{"compound": "Mn2Co3Sb4", "space_group": "P42/m", "method": "DFT-r2SCAN", "formation enthalpy [eV atom⁻¹]": -0.08}